Simulation summary

When a (11-20)-oriented PbGeCSi surface (R3m) (film 7.6 angstroms in thickness) is calculated with PBEsol, the mean NN distance is 2.046 Å, the geometric slab thickness excluding atomic radii is 6.699 Å and the min. internuclear distance is 1.768 Å. When a (010)-oriented IrPt surface (Pmmn) (film 9.6 angstroms in thickness) is calculated with PBEsol, the mean NN distance is 2.655 Å, the geometric slab thickness excluding atomic radii is 7.703 Å and the min. internuclear distance is 2.620 Å. We ran PBE+D3(BJ) on a two-dimensional (2D) nanosheet of WSSe (R3m) (3-layer) and found that its mean NN distance is 2.454 Å, its vertical distance between the top and bottom atoms is 15.80 Å and its mean interlayer distance is 6.267 Å. When a (11-20)-oriented B2NP surface (R3m) (film 4.3 angstroms in thickness) is calculated with PBEsol, the mean NN distance is 1.609 Å, the geometric slab thickness excluding atomic radii is 3.600 Å and the min. internuclear distance is 1.444 Å. We ran PBE on the (11-20) facet of kotulskite (PdTe) (film 6.3 angstroms in thickness) and found that its mean NN distance is 2.700 Å, its geometric slab thickness excluding atomic radii is 4.097 Å and its min. internuclear distance is 2.684 Å. We ran PBEsol on the (11-20) surface of Al3InAsSb3 (R3m) (17.3 Å film) and found that its mean NN distance is 2.579 Å, its geometric slab thickness excluding atomic radii is 16.57 Å and its min. internuclear distance is 2.442 Å. We ran PBEsol on a (0001)-oriented Fe2Ni surface (P-3m1) (film 7.2 angstroms in thickness) and found that its mean NN distance is 2.346 Å, its geometric slab thickness excluding atomic radii is 6.199 Å and its min. internuclear distance is 2.299 Å. When a (100)-oriented Fe5Ni surface (Cmmm) (film 6.0 angstroms in thickness) is calculated with PBE, the mean NN distance is 2.447 Å, the geometric slab thickness excluding atomic radii is 4.031 Å and the min. internuclear distance is 2.405 Å. When a (11-20)-oriented MgAg surface (R-3m) (film 7.5 angstroms in thickness) is calculated with LDA, the mean NN distance is 2.777 Å, the geometric slab thickness excluding atomic radii is 6.324 Å and the min. internuclear distance is 2.690 Å. When a (001)-oriented face-centered cubic Li surface (film 15.1 angstroms in thickness) is calculated with PBEsol, the mean NN distance is 3.054 Å, the geometric slab thickness excluding atomic radii is 12.96 Å and the min. internuclear distance is 3.053 Å. When a (010)-oriented NbW3Ti2C6 surface (C2/m) (film 9.2 angstroms in thickness) is calculated with PBEsol, the mean NN distance is 2.102 Å, the geometric slab thickness excluding atomic radii is 7.801 Å and the min. internuclear distance is 2.023 Å. We ran PBE on the (10-10) surface of LiAg (P63/mmc) (10.2 Å film) and found that its mean NN distance is 2.726 Å, its geometric slab thickness excluding atomic radii is 9.825 Å and its min. internuclear distance is 2.623 Å. We ran PBEsol on a (010)-oriented Al4PAs2Sb surface (Cm) (film 8.1 angstroms in thickness) and found that its mean NN distance is 2.425 Å, its geometric slab thickness excluding atomic radii is 7.150 Å and its min. internuclear distance is 2.334 Å. We ran PBE on a (110) film of MgCd (about 8 Å thick, with Ca for the outermost Cd) and found that its mean NN distance is 2.967 Å, its vertical distance between the top and bottom atoms is 7.687 Å and its minimum distance d_min from a substitution site to any atom in the rest of the slab is 3.115 Å. We ran PBEsol on a (11-20)-oriented CdMnTe2 surface (P3m1) (film 6.8 angstroms in thickness) (remark: not the ground state) and found that its mean NN distance is 2.686 Å, its geometric slab thickness excluding atomic radii is 4.961 Å and its min. internuclear distance is 2.638 Å. When the (11-20) surface of BaTaSbO6 (P312) (10.7 Å film) is calculated with PBEsol, the mean NN distance is 2.012 Å, the geometric slab thickness excluding atomic radii is 10.24 Å and the min. internuclear distance is 1.795 Å. When a two-dimensional (2D) nanosheet of CdBiO2Cl (P21/m) (2-layer) is calculated with PBE+D3(BJ), the mean NN distance is 2.243 Å, the vertical distance between the top and bottom atoms is 12.14 Å and the mean interlayer distance is 6.043 Å. When a (11-20)-oriented CuCrS2 surface (R3m) (film 5.2 angstroms in thickness) is calculated with PBEsol, the mean NN distance is 2.231 Å, the geometric slab thickness excluding atomic radii is 3.687 Å and the min. internuclear distance is 2.173 Å. We ran PBEsol on a (110)-oriented Ag2CoSn surface (F-43m) (film 9.0 angstroms in thickness) and found that its mean NN distance is 2.667 Å, its geometric slab thickness excluding atomic radii is 7.304 Å and its min. internuclear distance is 2.579 Å. We ran PBEsol on a film, in (110) orientation, of TiTaSi4 (thickness: approx. 8 Å, indexing: ordered cell, substitution: Al for outermost Si) and found that its mean NN distance is 2.527 Å, its vertical distance between the top and bottom atoms is 7.562 Å and its minimum distance d_min from a substitution site to any atom in the rest of the slab is 2.602 Å. When the (100) surface of PdSeS (Pca21) (5.8 Å film) is calculated with PBE, the mean NN distance is 2.285 Å, the geometric slab thickness excluding atomic radii is 4.202 Å and the min. internuclear distance is 2.279 Å. When a (110)-oriented Ti2SnN3Br surface (P4/mmm) (film 6.5 angstroms in thickness) is calculated with PBEsol, the mean NN distance is 2.156 Å, the geometric slab thickness excluding atomic radii is 6.055 Å and the min. internuclear distance is 1.943 Å. We ran r2SCAN on a (11-20)-oriented SnGe4SeTe4 surface (R3m) (film 4.2 angstroms in thickness) and found that its mean NN distance is 2.732 Å, its geometric slab thickness excluding atomic radii is 2.065 Å and its min. internuclear distance is 2.606 Å. When a (001)-oriented tetragonal WSi2 surface (film 3.9 angstroms in thickness) is calculated with PBE, the mean NN distance is 2.534 Å, the geometric slab thickness excluding atomic radii is 2.500 Å and the min. internuclear distance is 2.500 Å.